Formula, Symmetry, Theory, Voigt–Reuss–Hill shear modulus [GPa], Hill-averaged Young's modulus [GPa], Stiffness matrix element C11 [GPa], Stiffness matrix element C12 [GPa], Stiffness matrix element C13 [GPa], Stiffness matrix element C33 [GPa]
Zn₆SeTe₅, P3m1, Stillinger-Weber (force field), 23.39, 61.96, 91.13, 45.01, 40.55, 94.95
Hf₂WIn, P4/mmm, PET-OMat-S (machine-learned potential), 56.14, 145.8, 195.9, 94.92, 100.2, 129.8